First-principles data

the gas-phase reaction Al(CH3CH(CH2)CH3)I2 → AlHI2 + CH3C(CH2)CH3 / r2SCAN+rVV10//PBE0-D3(BJ) (remark: the same calculation in ωB97M-V missed its lab check) / ΔH_298K of reaction: 118.6 kJ/mol
gas-phase abstraction Ir(MeCp)(cod) + H → Ir(cyclo[C(CH2)CHCHCHCH])(cod) + H2, cod: 1,5-cyclooctadiene / ωB97M-V//ωB97X-D3(BJ) (remark: this method missed its lab check on transition metals' reaction enthalpies) / 298 K reaction enthalpy: -44.4 kJ/mol / Gibbs free energy of the products relative to the reactants at 100 °C and 1 bar: -50.5 kJ/mol / Gibbs free energy of the products relative to the reactants at 200 °C and 1 bar: -52.4 kJ/mol / Gibbs free energy of the products relative to the reactants at 300 °C and 1 bar: -54.4 kJ/mol / Gibbs free energy of the products relative to the reactants at 400 °C and 1 bar: -56.4 kJ/mol
gas-phase reaction AlMeCl2 + H2O → AlCl2(OH) + CH4 / ωB97M(2)//PBE0-D3(BJ) (remark: not checked against measurements) / ΔH_298K for the reaction: -122.7 kJ/mol
gas-phase ligand exchange Rh(CH2CHCHCH2)Cp + Al(CH3)3 → Rh(CH2CHCHCH2)(CH3) + Al(CH3)2Cp / CCSD(T)//ωB97X-D3(BJ) (remark: not checked against measurements) / 298 K reaction enthalpy: 209.3 kJ/mol
metathesis reaction TaF5 + BH3 → TaHF4 + BH2F in the gas phase / PW6B95-D3(BJ)//ωB97X-D3(BJ) (remark: not checked against measurements) / 298 K reaction enthalpy: 16.9 kJ/mol
gas-phase reaction N2O → N2 + O / ωB97M(2)//PBE0-D3(BJ) (remark: not checked against measurements) / ΔH_298K of reaction: 165.2 kJ/mol
gas-phase reaction MoOBr3 + H2 → Mo(O)HBr2 + HBr / PBE0-D3(BJ) (remark: not checked against measurements) / ΔH_298K for the reaction: 91.3 kJ/mol / reaction entropy at 298 K and 1 bar: 29 J/(mol K)
metathesis reaction In(CH3)3 + AlI3 → In(CH3)2I + Al(CH3)I2 in the gas phase / ωB97M-V//ωB97X-D3(BJ) (remark: not checked against measurements) / 298 K reaction enthalpy: -54.7 kJ/mol / Gibbs free energy of the products relative to the reactants at 100 °C and 1 bar: -60.0 kJ/mol / Gibbs free energy of the products relative to the reactants at 200 °C and 1 bar: -61.5 kJ/mol / Gibbs free energy of the products relative to the reactants at 300 °C and 1 bar: -63.1 kJ/mol / Gibbs free energy of the products relative to the reactants at 400 °C and 1 bar: -64.7 kJ/mol
gas-phase reaction CH3CH(OH)CH2NCH2 → CH3C(CH2)OH + CH2NH / CCSD(T)//PBE0-D3(BJ) (remark: not checked against measurements) / ΔH_298K of reaction: 63.7 kJ/mol
the gas-phase insertion HfF4 + SiH2 → Hf(SiH2F)F3 / r2SCAN-D4//ωB97X-D3(BJ) (remark: the same calculation in ωB97M-V missed its lab check on transition metals' reaction enthalpies) / 298 K reaction enthalpy: -134.0 kJ/mol
gas-phase abstraction Sc(MeCp)3 + H → Sc(cyclo[C(CH2)CHCHCHCH])(MeCp)2 + H2 / PW6B95-D3(BJ)//ωB97X-D3(BJ) (remark: the same calculation in ωB97M-V missed its lab check on transition metals' reaction enthalpies) / 298 K reaction enthalpy: -84.9 kJ/mol
the gas-phase reaction Al(CH3)2Cl → Al(CH2)Cl + CH4 / RPBE//PBE0-D3(BJ) (remark: not checked against measurements) / ΔH_298K of reaction: 254.1 kJ/mol
gas-phase reaction Cu(OiPr) → Cu(OH) + propene / r2SCAN-D4//PBE0-D3(BJ) (remark: not checked against measurements) / ΔH_298K for the reaction: 69.2 kJ/mol
gas-phase reaction SnF4 + H2S → SnF3(SH) + HF / r2SCAN-D4//PBE0-D3(BJ) (remark: not checked against measurements) / ΔH_298K for the reaction: -23.1 kJ/mol
the gas-phase reaction SiH2(NHtBu)2 + H2O → SiH(NHtBu)2(OH) + H2 / CCSD(T)//PBE0-D3(BJ) / ΔH_298K for the reaction: -102.6 kJ/mol
gas-phase reaction Rh(Me-amd)(C2H4)2 + NH3 → Rh(NH2)(C2H4)2 + HMe-amd, Me-amd: N,N'-dimethylacetamidinato / PBE0-D3(BJ) (remark: not checked against measurements) / ΔH_298K for the reaction: 123.0 kJ/mol / reaction entropy at 298 K and 1 bar: 30 J/(mol K)